Simulation summary

Hf on In's site next to a vacancy of In in InGaZnO4 [P2/m] (Ga and Zn ordered in rows, charge -1, spin 1/2, on the In site with 6 O at a mean 2.19 Å and the In site with 6 O at a mean 2.19 Å, about C1 symmetry, nucleus: In with 6 O at 2.10 to 2.26 Å, 2.23 Å from the atom with the most spin) was studied in HSE06 (remark: the isotropic part lacks core polarization), where its smallest-magnitude principal value of the ¹¹⁵In hyperfine tensor equals -75.6 MHz, its principal ¹¹⁵In hyperfine coupling constant of intermediate magnitude equals -76.7 MHz and its largest-magnitude principal component of the indium-115 hyperfine interaction equals -82.7 MHz.
Within transition-state theory on HSE06-D3(BJ)//r²SCAN+rVV10, the reaction [C11H19O2]* + Mo(CO)6 → [C11H19O2]Mo(CO)5* + CO at a full inhibitor layer of 2,2,6,6-tetramethyl-3,5-heptanedione (enol) (bound by Hthd + OH* → C11H19O2* + H2O; 1.4 per nm²), less one molecule per cell, on amorphous SiO₂ film surface with an areal OH density of 4.1/nm² (10 Pa gas pressure, 1.45 nm² cell) (remark: not checked against measurements; from a constrained structure, not a true saddle; one patch of a glass that a learned potential made; other bonds change too; the slab has a lower form; with estimated vibrations) is found to have a base-10 logarithm of the per-site net rate in s⁻¹ at 150 °C, assuming no competing reactions of -24.9, a base-10 logarithm of the per-site net rate in s⁻¹ at 250 °C, assuming no competing reactions of -20.2 and a base-10 logarithm of the per-site net rate in s⁻¹ at 350 °C, assuming no competing reactions of -17.0.